First-principles data

one W atom on free-standing monolayer 1H-WSe2 with two Se vacancies, one in each face and as close as they can be, where it lands / r2SCAN+rVV10 / electrons lost by W according to Bader charge analysis 0.20 e / W magnetic moment (Hirshfeld) 0.00 μB / total spin moment M_tot 0 μB / closest W-W contact 2.42 Å / closest W–Se distance 2.78 Å
ligand redistribution WCl₆(g) + Al(C₂H₅)₃(g) → W(C₂H₅)Cl₅(g) + Al(C₂H₅)₂Cl(g) / r2SCAN-D4//ωB97X-D3(BJ) (remark: not checked against measurements) / activation enthalpy ΔH‡ at 298 K for the singlet pathway from isolated reactants 58.7 kJ/mol
gas-phase dissociative ionization e⁻ + Mo(NtBu)2Br2 → Mo(NtBu)Br2⁺ + NtBu + 2 e⁻ / B2GP-PLYP-D3(BJ)//ωB97X-D3(BJ) (remark: not checked against measurements; the double hybrid and the other functionals disagree) / 0 K thermochemical limit for the reaction 12.72 eV
rhombohedral InGaZnO₄ (R3m) with Tl substituting for 11.1% of the In (1.4×10²¹ dopants per cm³), Ga and Zn on separate crystal planes, periodically arranged neutral dopants, cell fixed to the undoped r2SCAN one, spin-orbit interaction omitted / TASK on r2SCAN geometries (remark: not checked against measurements) / ΔEV on doping (host-core aligned) 0.011 eV / spectral weight PKm(k) of the valence band edge state 100 % / proportion of the VBM wavefunction residing on Tl 0.1 % / conduction-band shift ΔEc relative to the undoped crystal, aligned at the host cores -0.215 eV / band-unfolding weight of the CBM state 93 % / Tl character of the CBM 13 %
the gas-phase reaction Ru(dmpd)2 → Ru(CH3C(CH2)CHC(CH2)CH2)(dmpd) + H, dmpd: 2,4-dimethylpentadienyl / a collision-limit estimate on ωB97M(2)//PBE0-D3(BJ) with Lindemann falloff (remark: not checked against measurements) / log10 of the upper-bound first-order rate constant (s⁻¹) at 300 °C under 100 Pa of N₂ -18.5
aqueous [Ni(C7H5N2)(H2O)5]⁺, octahedral, triplet, ligand bound by 1 ring N; ligand, in any protonation state: benzimidazole / B3LYP-D4/C-PCM with no outer waters / length of the O–H bond to the most positive H atom 0.971 Å / vibrational zero-point energy 607.7 kJ/mol / CN of Ni 6
TiN [Fm-3m], under a constant hydrostatic pressure of 8 GPa, in tension along [100], other stresses relaxed, stress and strain counted from the hydrostatic state / RPBE (remark: past the first instability in r2SCAN) / true stress at 10% elongation 32.3 GPa / true stress at 12.5% elongation 34.2 GPa / true stress at 15% elongation 34.6 GPa / true stress at 17.5% elongation 34.1 GPa / true stress at 20% elongation 33.0 GPa
polar orthorhombic (Pca21) HfO2 with Ce on 12.5% of the cation sites, (111) film at +2% biaxial strain, one quasi-random Hf28Ce4O64 cell, single domain, axis 1 the long one and 3 along the polarization as counted from fluorite / DFT (PBEsol) (remark: not checked against measurements) / e33 -1.44 C/m² / e31 -2.33 C/m² / e32 -1.50 C/m² / e15 -0.36 C/m² / e24 0.65 C/m²
HfN [Fm3̄m], interstitial O diffusion / PBEsol + harmonic transition-state theory on rescaled r2SCAN geometries and vibrations (remark: not checked against measurements; most of the impurity would be trapped at vacancies, so a measured diffusivity would be lower) / log10 of the diffusion coefficient in m²/s at 100 °C -39.0 / log10 of the diffusion coefficient in m²/s at 400 °C -24.2 / log10 of the diffusion coefficient in m²/s at 800 °C -17.3 / diffusion activation energy Q (from the slope of the Arrhenius plot at 400 °C) 2.47 eV / base-10 logarithm of the Arrhenius prefactor for diffusion in m²/s at 400 °C -5.7
the gas-phase dissociative electron attachment e⁻ + GaMe(tBu) → GaMe + tBu⁻ / ωB97M-V//ωB97X-D3(BJ) (remark: not checked against measurements) / 0 K thermochemical limit for the reaction 1.04 eV
bare bixbyite-type In₂O₃(111), reaction InCl3(PEt3)* + 3 H* (on O) → In vacancy holding 3 H + InCl3(PEt3)(g) at a top In atom (originally bonded to 5 O), surface unit cell of 1.78 nm² / rev-vdW-DF2//r2SCAN+rVV10 (remark: not checked against measurements; a state may be metastable; the last uptake includes an O atom's return to its site) / desorption energy of the etching product 2.40 eV
reaction TaH2(Cp)* → TaH(Cp)* + H* on N-terminated ε-TaN(10-11) / rev-vdW-DF2 (remark: this method missed its lab check; the barrier may be too low, as DFT didn't follow the whole path) / intrinsic activation energy of the surface step, from the adsorbed reactant 0.66 eV
NH₂ on the Al-terminated (100) surface of RuAl / rev-vdW-DF2 / total net Bader charge summed over the adsorbate atoms -0.88 e / ΔΦ_ads at an area of 1.07 nm² per adsorbate -0.18 eV / highest unscaled harmonic adsorbate frequency ω_max 3387 1/cm
H-terminated Si(001)-(2×1) with a single As atom as the dimer partner of the first atom, reaction H* + H* → H2(g) (recombinative desorption) at neighbouring atoms of two dimers in one row (Si-H and Si-H), As without H, 2.36 nm² supercell / HSE06-D3(BJ)//r2SCAN+rVV10 (remark: r2SCAN+rVV10 missed its lab check on barriers) / barrier height 2.32 eV / reverse barrier from the adsorbed products 0.05 eV / max(Ej − Ei) over all states i and later states j of the reaction path, including the desorbed state 2.35 eV
Ca-alloyed SrTiO₃ perovskite with 4 Ca on the Sr sublattice per 8 formula units, single SQS, (001) film under +2% biaxial strain, space group Pm, pseudocubic axes a ≤ b / DFT (PBEsol) (remark: not checked against measurements; the perovskite cell's tilts and polarity may come from its cation order; for one orientation of the dopants) / average bond angle at the anions bridging octahedra 159.5 degrees
the reaction RuCl(CO)2* → RuCl(CO)* + CO* on Ru(0001) / optB88-vdW//rev-vdW-DF2 (remark: the same calculation in rev-vdW-DF2 missed its lab check) / intrinsic activation energy of the surface step, from the adsorbed reactant 0.12 eV
dissociative ionization of gaseous SnF(OH) by electron impact to give SnF + OH⁺ + 2 e⁻ / ωB97M-V//ωB97X-D3(BJ) (remark: not checked against measurements) / 0 K thermochemical limit for the reaction 17.08 eV
H adsorbed on clean Cu(110), coverage 22.3 nm⁻², surface unit cell of 0.72 nm² / r2SCAN+rVV10 (remark: from a provisional projection) / average H–Cu ICOHP of added H bonded to 4 Cu -1.15 eV / mean ICOBI per H–Cu bond, added H with 4 Cu neighbours 0.14
InGaZnO₄ (amorphous), O atom (bonded to 1 In, 1 Ga and 2 Zn at 1.85 to 2.35 Å), quenched, defect-free, sample ID 3 / DFT (r2SCAN) (remark: such values missed their lab check; a learned potential made the glass) / ¹⁷O quadrupole coupling C_Q (eQV_zz/h) -2.83 MHz / quadrupolar asymmetry parameter ηQ 0.03
F_O in amorphous In-Ga-Zn-O (In:Ga:Zn = 1:3:6), former O site (originally Zn/Zn/Ga/In neighbors at 1.92/1.97/2.03/2.23 Å), EF at CB edge, vs. 1/2 F₂ and 1/2 O₂ / DFT (r2SCAN) (remark: a learned potential made the glass; not checked against measurements; one site in one model; a lower form of another sort isn't counted) / E_f (q = +1) -0.67 eV
Al₂Si₂Sr₃ [Immm], structure optimized with r2SCAN, axes chosen so that c > b > a / DFT (r2SCAN) / areal ballistic conductance for transport normal to the (001) plane 0.0467 ×10¹⁵ S/m² / areal ballistic conductance for transport normal to the (100) plane 0.239 ×10¹⁵ S/m² / areal ballistic conductance for transport normal to the (010) plane 0.176 ×10¹⁵ S/m² / areal ballistic conductance for transport normal to the (110) plane 0.228 ×10¹⁵ S/m² / areal ballistic conductance for transport normal to the (101) plane 0.234 ×10¹⁵ S/m² / areal ballistic conductance for transport normal to the (011) plane 0.172 ×10¹⁵ S/m²
isolated neutral O–Os atom pair, energetically lowest electronic state obtained / scalar-relativistic r2SCAN / E(next) − E(lowest) for the electron configurations found at R = 1.5 Å 0.15 eV
gas-phase dissociative ionization e⁻ + TaF4(OiPr) → TaF3(OiPr)⁺ + F + 2 e⁻ / B2GP-PLYP-D3(BJ)//ωB97X-D3(BJ) (remark: not checked against measurements) / 0 K thermochemical limit for the reaction 12.42 eV
monoclinic HfO2 [P21/c], vacancy of O next to a vacancy of O, in its lowest form at each charge / DD-r2SCAN (remark: its two charges lie on unlike sites or axes; not checked against measurements) / E(0/-1) - E_VBM 5.38 eV / pressure coefficient of the (0/-1) transition level relative to the valence band maximum 6 meV/GPa / pressure dependence of the (0/-1) level depth below EC, d(EC − ET)/dP 2 meV/GPa